Simulation summary

[r2SCAN] Pt2Cu9Au (P4/mmm): number of 5d electrons per platinum atom in filled states = 9.3, barycentre of the filled part of the Pt 5d band referenced to the Fermi energy = -3.19 eV, number of 3d electrons per copper atom in filled states = 9.8, barycentre of the filled part of the Cu 3d band referenced to the Fermi energy = -2.54 eV, number of 5d electrons per gold atom in filled states = 9.7, barycentre of the filled part of the Au 5d band referenced to the Fermi energy = -5.15 eV